We ran r²SCAN on the (010) surface of Y-Co compound YCo₃ in Cmcm and found that its work function is 3.25 eV.
When the (041) surface of ScNi4Si in Cmmm (no spin) is calculated with r²SCAN, the work function is 4.26 eV.